Computed values

According to GGA-PBEsol, PdAu₂Fe₄ (Cmmm) has a formation energy of 0.12 eV atom⁻¹. According to r²SCAN+D3(BJ), CoV₂S₆ (C2/m) has a formation energy of -0.83 eV atom⁻¹. According to LDA, ordered TiS₁.₂₅Se₀.₅Te₀.₂₅ (P3m1) (at the lattice parameters of Mo₄S₅Se₂Te) has a magnetization M of 0.02 μB per atom. According to GGA-PBEsol, ScFeGe (I4/mmm) (spins alternating (100) planes) has a crystallographic density Dx of 6.105 g/cm³ and a ⟨dNN⟩ of 2.510 angstrom. At the HSE06+BSE level, CsK2TlCl4 (P2/m) shows a median energy of optical excitations of 7.231 eV. According to r²SCAN, CuAgCdGeSe₂Te₂ (P1) (+2% strain applied along the [010] axis) has an elastic strain energy of 1.096 meV/atom and a uniaxial stress (+ tensile, − compressive) of 0.670 GPa. According to HSE06+D3(BJ), AlOBr (aluminium oxybromide) (Pmmn) has a calculated band gap of 5.70 eV. At the r²SCAN+rVV10 level, NiTa₂Cl₁₂ (P1̄) (-3.6% strain applied along the [100] axis) shows a magnetization M of 0.13 μB per atom. According to v2-sregTM, Ti₄GeC₂Se (P6̄m2) (at the lattice parameters of Ti₄SnC₂Se) has a DOS within ~0.2 eV of EF of 0.442 states/eV per atom. According to HSE06, W₃Au (Pm3̄n) (+0.8% strain applied along the [111] axis) has a mean atomic volume of 15.9 Å³ per atom. At the HSE06 level, Ba₄Mg₃Cu (P4/mmm) shows a DOS within ~0.2 eV of EF of 0.941 states/eV per atom. At the r²SCAN level, Sr₃PbSn₂O₉ (P3̄m1) (at 4 gigapascals) shows a mean atomic volume of 13.7 Å³ per atom. At the LDA level, Mg₃Cu₃Sb₄ (P4̄3m) shows a DOS within ~0.2 eV of EF of 0.386 states/eV per atom. At the HSEsol level, MgAgAs-type ScAuSn (remark: doubtful: it includes the strain energy of another functional's geometry) shows a relative total energy (P6̄2m phase taken as zero) of -184.1 meV/atom. At the r²SCAN level, AgCd₂GaS₄ (Pmn2₁) shows a hole effective mass (harmonic mean over directions) of 0.520 m₀. According to TM, Pb₂Cr₃As₂O₂ (I4̄m2) ((001)-plane biaxial strain: -3%, cell clamped out of plane) has a magnetization M of 0.37 μB per atom.